formula	space group	system	functional	average DOS within approximately ±0.4 eV of the Fermi level [states/eV per atom]
As3 W2	No. 12	substitutional Ir on the W site (8-fold site), sublattice concentration 1/12	vdW-DF2	0.390